Simulation summary

Formula  Space group  Method  Volume [Å³/atom]
Na3CePr2S6  C2/m  r2SCAN+rVV10  24
La7AsS5  Cmcm  r2SCAN+rVV10  26
TmPtGe₂  Immm  r2SCAN meta-GGA  19
La₄As₃Te  Pmmm  r2SCAN+rVV10  30
K₂ScGaBr₆  R-3  r2SCAN+rVV10  33
Ni6Zn5Al  P2/m  r2SCAN meta-GGA  12
K₂SBr₂Cl₄  I4/m  r2SCAN+rVV10  26
Ba₂RuPtGa₆  R-3m  r2SCAN meta-GGA  22
CrNb₂Se₆  P-1  r2SCAN+rVV10  23
Mg₂Ag₃Ga₂  Immm  r2SCAN meta-GGA  18
Sb₄AsTe₇  P-3m1  r2SCAN+rVV10  31
HfTe₄Br₆  P-1  r2SCAN+rVV10  35